{"compound": "YAgSi", "space_group": "P6₃mc, No. 186", "system": "using the YAgGe cell parameters", "method": "PBEsol", "mean distance to the nearest neighbour [Å]": 2.733, "mean distance from the Si site to its 10 nearest neighbours [Å]": 2.972}